compound & symmetry & system & theory & remark & result \\
\hline
Ru(EtCp)2 adsorbed on Ru(0001) precovered with 7.5 CO per nm² & - & 1.59 nm² cell & optB88-vdW//rev-vdW-DF2 & the same calculation in rev-vdW-DF2 missed its lab check on clean surfaces & ΔE$_{ads}$ (negative for stable adsorption) -1.85 eV; adsorption energy relative to that on the clean surface (positive = destabilized) -0.39 eV \\
(101) surface of α-cristobalite SiO$_2$ with 4.9 Q³ silanols/nm² & - & gain peak (mostly the bend of OH bonded to Si) in the infrared difference spectrum (after less before, reacting groups only, field normal to the surface, 20 cm-1 line width) of the step O-H* + HfCp(NMe2)3 → O-Hf(NMe2)3* + CpH, 1.6 nm² surface cell & r2SCAN+rVV10 & such values missed their lab check in r2SCAN+rVV10; the product may have lower forms & harmonic vibrational frequency 1230 cm-1 \\
alpha-Al2O3 & R-3c & Y on Al's site next to interstitial H, charge 0, spin 1/2, about C1 symmetry, nucleus: O with 4 Al at 1.86 to 1.98 Å and 1 H at 2.01 Å, 2.01 Å from the atom with the most spin & PBEsol on HSE06 geometries & this charge is never the stable one & isotropic hyperfine parameter a for ¹⁷O -40.1 MHz; A$_{dip}$(¹⁷O) (A∥ = A$_{iso}$ + 2A_dip) -10.4 MHz; ¹⁷O quadrupole coupling constant 2.11 MHz; Voronoi spin population of the atom 0.060 electrons \\
Ge on Si's site near the interface of SiO2 on Si0.75Ge0.25(001) strained to Si & - & 1.8 Å into the amorphous SiO2 from interface 2, at a site bonded to 4 O, Fermi level at the VBM of Si0.75Ge0.25, against Ge and Si & DFT-r2SCAN & one site in one model; not checked against measurements & defect formation energy in charge state 0 3.30 eV \\
fluorinated ($\bar{1}$11) facet of m-HfO$_2$ (θ_F = 18.3 nm⁻²) & - & P atom (bonded to 3 H, and to Hf of the surface) of intact adsorbed PH3, θ = 0.76 nm⁻² & r2SCAN on r2SCAN+rVV10 geometries & the surface is metastable, as it has a lower form; a bond of the surface opens & ground-state partial charge on P from Bader analysis 1.49 e; q$_{Bader}$(P) with the core hole (hole charge included) 0.33 e; increase in the adsorbate's Bader electron population with the core hole (an overestimate of the charge transfer) 0.19 \\
cleavage of the Ge–Ge bond in the Ge cluster model Ge(GeH$_3$)(OH)F-GeH$_3$ by aqueous HF$_2$⁻ & - & microsolvated by 3 extra waters, 1 mol/L etchant, associative route & r2SCAN-D4/SMD//B3LYP-D4 & this method missed its lab check & relative Gibbs energy of the pre-reactive complex (25 °C, separated reactants as zero) 12.4 kJ/mol; Gibbs free energy of the first intermediate (adduct) relative to the separated reactants at 25 °C 12.1 kJ/mol; G$_{rel}$ of intermediate 2 after bond scission and attachment of a new group to the center (25 °C, reference: separated reactants) 106.3 kJ/mol; Gibbs free energy of TS3 (H transfer) relative to the separated reactants at 25 °C 107.7 kJ/mol; Gibbs free energy change from the separated reactants to the product complex at 25 °C -7.3 kJ/mol \\
amorphous Ga2O3 & - & O atom (bonded to 2 Ga; 3.96 Å from the defect) at interstitial H (charge +1; as a hydroxyl; nearest metals Ga at 2.5 Å, Ga at 2.5 Å, Ga at 2.8 Å, Ga at 2.9 Å and Ga at 3.2 Å) & DFT-r2SCAN & not checked against measurements; a learned potential made the glass; includes a lasting rearrangement of the glass; without the cell's charged background, about 0.2 eV higher per unit of positive charge; with the core hole its sign may differ & O 1s binding energy shift in the initial-state approximation, relative to the O mean in the pristine film 0.17 eV; initial-state ΔBE(O 1s) vs. the same atom without the defect -0.09 eV \\
Si2N2O & Cmc21 & Al on Si's site next to Al on Si's site, charge -1, spin 1/2, about C1 symmetry, nucleus: Al with 1 O at 1.70 Å and 3 N at 1.81 to 1.88 Å, part of the defect, 1.88 Å from the atom with the most spin & DD-PBE0 on HSE06 geometries & the isotropic part lacks core polarization & ²⁷Al isotropic hyperfine coupling constant -24.5 MHz; b(²⁷Al) = (A$_∥$ − A$_{iso}$)/2 0.78 MHz \\
hexagonal TaN & #189 & Hf on the Ta site (Hf$_{\mathrm{Ta}}$), lowest-energy inequivalent site, rich limits bounded by the elemental phases or spontaneous vacancy formation, competing compounds not considered & PBEsol on r2SCAN geometries & not checked against measurements; may not be converged with the cell's size & dissolution energy of Hf from bulk Hf (Ta-rich) -1.39 eV; dissolution energy of Hf from bulk Hf (N-rich) -4.08 eV \\
ferroelectric LiTaO$_3$ & #161 & Pb on the Li site (Pb$_{\mathrm{Li}}$), optimal growth conditions for doping, Pb at 0 eV and Li at -2.27 eV on a chemical-potential scale where the pure elements are 0 & r2SCAN with HSE06 band edges & not checked against measurements & formation energy in the +3 charge state with the Fermi level at the valence band maximum -6.45 eV; formation energy in the +2 charge state with the Fermi level at the valence band maximum -3.74 eV; formation energy in the +1 charge state with the Fermi level at the valence band maximum -1.47 eV; formation energy for E$_F$ in the middle of the band gap 1.25 eV \\
Si diffusion along the Σ19 (116)[1-10] symmetric tilt grain boundary in bcc W & - & - & DFT-PBEsol & the same calculation in r2SCAN missed its lab check & ΔE$_{sub}$ of Si relative to the most stable Si state there 0.00 eV; E(Si_W + V_W pair) − E(most stable Si state there) 0.92 eV; relative energy of the Si interstitial or interstitialcy, referenced to the most stable Si state there 0.37 eV \\
gallium zinc oxide (amorphous, 2 Ga per 1 Zn) & - & Zn atom (bonded to 4 O; 2.58 Å from the defect) at interstitial H (charge -1; as a hydroxyl; nearest metals Ga at 2.5 Å, Zn at 2.6 Å, Ga at 2.7 Å, Zn at 2.7 Å and Zn at 2.9 Å) & DFT-r2SCAN & not checked against measurements; a learned potential made the glass; metals trap two of the electrons; includes a lasting rearrangement of the glass; without the cell's charged background, about 0.2 eV higher per unit of positive charge; with the core hole its sign may differ & Zn 1s binding energy shift in the initial-state approximation, relative to the Zn mean in the pristine film -0.49 eV; initial-state ΔBE(Zn 1s) vs. the same atom without the defect -0.07 eV \\